Computed values

r2SCAN+D3(BJ) gives ordered Ta0.5Nb0.5S2 (No. 164) (4 + 4 superlattice) a density of states within about 0.4 eV of the Fermi level of 0.651 states/eV per atom. DFT-LDA gives a 2D sheet of Te2As2S (two layers, parallel, Te over As) an ionization energy of 5.05 eV. PET-OMat-S (machine-learned potential) predicts that RuCoFeGe (No. 156) (3 + 3 superlattice) has a formation energy of -0.14 eV/atom. r²SCAN predicts that PbSiGe6C2 (No. 25) (2 + 2 superlattice) has a volume of 18.6 Å³/atom. GGA-PBEsol gives In2GaAlAs4 (Cm) a formation energy of -0.26 eV/atom. GGA-PBEsol gives Sr2MnZnO2SeS (P3m1) (1 + 1 superlattice) a largest spin moment on one atom of 4.200 μB and a median energy of the optical transitions of 5.939 eV. PET-OMat-S (machine-learned potential) gives SnTiO4 (No. 13) (1 + 1 superlattice) a volume of 11.4 Å³/atom. rev-vdW-DF2 gives La2Rh2B2CN (P4mm) (1 + 1 superlattice) a calculated band gap of 0.00 eV. HISS gives Al2CoIr2FeMn2 (No. 115) (remark: doubtful: the cell's symmetry or starting geometry may have kept it from a lower structure) a density of states within about 0.4 eV of the Fermi level of 0.308 states/eV per atom and a spin polarisation near the Fermi level of -17.95 %. GGA-PBEsol gives AgYMg2 (No. 216) a formation energy of -0.20 eV/atom. PET-OMAD-S (machine-learned potential) predicts that ZnAg4Sr2Ge3 (No. 115) has a formation energy of -0.31 eV/atom. r²SCAN predicts that ordered Zn0.5Cd0.5S (No. 123) (1 + 1 superlattice) has a calculated band gap of 0.00 eV.